{"formula": "CoSi2", "sg": "Fm-3m", "case": "substrate-free layer, 0.71 nm thick, parallel to the (100) plane, 5 atomic layers thick, Si-terminated top and bottom, top side covered with 7.1 ordered F adatoms per nm², current in the [011] direction at 300 K, site-projected within atomic spheres", "xc": "r²SCAN", "share of the ballistic conductance (on the adsorbed F) [%]": 0.7, "share of the ballistic conductance (layer 1 from the top, Si) [%]": 11.4, "share of the ballistic conductance (layer 2 from the top, Co) [%]": 30.1, "share of the ballistic conductance (layer 3 from the top, Si) [%]": 6.0, "share of the ballistic conductance (layer 4 from the top, Co) [%]": 33.8, "share of the ballistic conductance (layer 5 from the top, Si) [%]": 18.0}